First-principles data

## Heusler LiIrGa2, at 3 GPa
optB88-vdW results
DOS near E_F (about ±0.2 eV): 0.386 states/eV per atom
mean Fermi velocity ⟨v_F⟩: 8.202 10⁵ m/s